Calculations on the etch step (*NH)SiF2(CH3) + HF(g) → *NH2 + SiF3(CH3)(g) (HF breaking the last Si-N back bond) on hydroxylated (101) face of α-cristobalite (SiO2) bearing 4.9 Q³ silanols per nm² (simulation box with 1.63 nm² in-plane area) with transition-state theory on HSE06-D3(BJ)//r2SCAN+rVV10 with a ωB97M-V cluster correction (remark: r2SCAN+rVV10 missed its lab check on barriers) yield a log10 of the elementary-step rate per free surface site in s⁻¹ from the gas at p = 1 Torr and T = 25 °C of -0.4, a log10 of the elementary-step rate per free surface site in s⁻¹ from the gas at p = 1 Torr and T = 250 °C of 0.6, a log10 of the elementary-step rate per free surface site in s⁻¹ from the gas at p = 1 Torr and T = 600 °C of 1.1, a log base 10 of the per-second reaction rate constant of the adsorbed species at 25 °C of 3.2, a log base 10 of the per-second reaction rate constant of the adsorbed species at 250 °C of 7.0 and a log base 10 of the per-second reaction rate constant of the adsorbed species at 600 °C of 9.0.
Calculations on the etch step (*C)3Si• + CH2F2(g) → (*C)3SiF + CH2F(g) (the dangling bond taking F from CH2F2) on 4H-SiC(0001) slab whose top-layer Si atoms are each capped with a single H (simulation box with 0.98 nm² in-plane area) with transition-state theory on r2SCAN+rVV10 (remark: this method missed its lab check on barriers; on the hexagonally stacked one of this polytype's two terraces; semilocal DFT tends to lower or remove radicals' barriers) yield a log10 of the elementary-step rate per free surface site in s⁻¹ from the gas at p = 1 Torr and T = 25 °C of -8.0, a log10 of the elementary-step rate per free surface site in s⁻¹ from the gas at p = 1 Torr and T = 250 °C of -3.2, a log10 of the elementary-step rate per free surface site in s⁻¹ from the gas at p = 1 Torr and T = 600 °C of -0.4 and a log base 10 of the per-second reaction rate constant of the adsorbed species at 25 °C of 0.1.
Calculations on the ligand transfer F* + HI → I* + HF, which hands I to the added Zr atom (originally bonded to 6 F) on β-ZrF4(100) carrying one extra ZrF4 formula unit (periodic surface cell, 1.54 nm² in area) with transition-state theory on ωB97M-V//r2SCAN+rVV10 (remark: r2SCAN+rVV10 missed its lab check on barriers; the products lie above the transition state) yield a log10 of the gas-surface reaction rate per open site in s⁻¹ at 1 Torr and 150 °C, gas phase as the initial state of -0.5, a log10 of the gas-surface reaction rate per open site in s⁻¹ at 1 Torr and 250 °C, gas phase as the initial state of 0.0, a log10 of the gas-surface reaction rate per open site in s⁻¹ at 1 Torr and 350 °C, gas phase as the initial state of 0.3, a log10 of the kinetic constant in s⁻¹ for the adsorbed molecule passing over the barrier at 150 °C of 6.7, a log10 of the kinetic constant in s⁻¹ for the adsorbed molecule passing over the barrier at 250 °C of 7.7 and a log10 of the kinetic constant in s⁻¹ for the adsorbed molecule passing over the barrier at 350 °C of 8.4.
With transition-state theory on HSE06-D3(BJ)//r2SCAN+rVV10, we obtain for the reaction SiF4(g) → SiF3* + F* (dissociative adsorption; SiF3 goes to the Ge rest atom and F to the Ge adatom) at an adatom and the nearest rest atom (bare Ge and bare Ge) on 2×2 adatom structure of clean Ge(111) (slab model with a 1.66 nm² lateral cell) (remark: r2SCAN+rVV10 missed its lab check on barriers; a higher saddle may lie on the way) a common logarithm of the barrier-crossing frequency per free site, in s⁻¹, from the gas at 1 Torr and 300 °C of -1.8, a common logarithm of the barrier-crossing frequency per free site, in s⁻¹, from the gas at 1 Torr and 400 °C of -1.2, a common logarithm of the barrier-crossing frequency per free site, in s⁻¹, from the gas at 1 Torr and 500 °C of -0.8, a log10[k(300 °C)/s⁻¹], starting from the adsorbed state of 5.7, a log10[k(400 °C)/s⁻¹], starting from the adsorbed state of 6.5 and a log10[k(500 °C)/s⁻¹], starting from the adsorbed state of 7.2.